compound & symmetry & method & result \\
\hline
Cs3PbGe2Br9 & P-3m1 & r2SCAN+rVV10 & avg. Bader vol. (Cs) 41.1 Å³; avg. Bader vol. (Pb) 23.6 Å³; avg. Bader vol. (Ge) 16.7 Å³; avg. Bader vol. (Br) 38.9 Å³ \\
C7H8N2O & P21 & r2SCAN+rVV10 & avg. Bader vol. (C) 10.0 Å³; avg. Bader vol. (H) 5.4 Å³; avg. Bader vol. (O) 15.8 Å³; avg. Bader vol. (N) 15.6 Å³ \\
triclinic C$_{10}$H$_{7}$Br$_{5}$O & P-1, #2 & r2SCAN+rVV10 & avg. Bader vol. (C) 8.8 Å³; avg. Bader vol. (H) 6.7 Å³; avg. Bader vol. (O) 14.0 Å³; avg. Bader vol. (Br) 34.0 Å³ \\
YbAu2In4 & P21/m & r2SCAN & avg. Bader vol. (Yb) 17.8 Å³; avg. Bader vol. (Au) 26.4 Å³; avg. Bader vol. (In) 22.4 Å³ \\
monoclinic LiCuZrTe$_{3}$ & C2/m, #12 & r2SCAN+rVV10 & avg. Bader vol. (Li) 4.2 Å³; avg. Bader vol. (Cu) 15.1 Å³; avg. Bader vol. (Zr) 15.1 Å³; avg. Bader vol. (Te) 40.6 Å³ \\
monoclinic ScPdAu$_{4}$ & C2/m, #12 & r2SCAN & avg. Bader vol. (Sc) 10.1 Å³; avg. Bader vol. (Pd) 16.7 Å³; avg. Bader vol. (Au) 19.2 Å³ \\
orthorhombic Y$_{2}$AgSi & Amm2, #38 & r2SCAN & avg. Bader vol. (Y) 17.1 Å³; avg. Bader vol. (Ag) 30.3 Å³; avg. Bader vol. (Si) 30.6 Å³ \\
orthorhombic Sr$_{4}$Ag & Fdd2, #43 & r2SCAN & avg. Bader vol. (Sr) 45.0 Å³; avg. Bader vol. (Ag) 67.9 Å³ \\
monoclinic YAuS$_{2}$ & C2/c, #15 & r2SCAN+rVV10 & avg. Bader vol. (Y) 14.3 Å³; avg. Bader vol. (Au) 28.3 Å³; avg. Bader vol. (S) 27.5 Å³ \\
PtGaTaO6 & P42nm & r2SCAN & avg. Bader vol. (Pt) 12.3 Å³; avg. Bader vol. (Ga) 7.0 Å³; avg. Bader vol. (Ta) 9.0 Å³; avg. Bader vol. (O) 11.6 Å³ \\
orthorhombic BaSrAgGe$_{3}$ & Fmmm, #69 & r2SCAN & avg. Bader vol. (Ba) 27.4 Å³; avg. Bader vol. (Sr) 21.2 Å³; avg. Bader vol. (Ag) 27.2 Å³; avg. Bader vol. (Ge) 28.3 Å³ \\
tetragonal Ti$_{12}$CoIn$_{3}$ & P4/mmm, #123 & r2SCAN & avg. Bader vol. (Ti) 15.0 Å³; avg. Bader vol. (Co) 21.5 Å³; avg. Bader vol. (In) 28.4 Å³ \\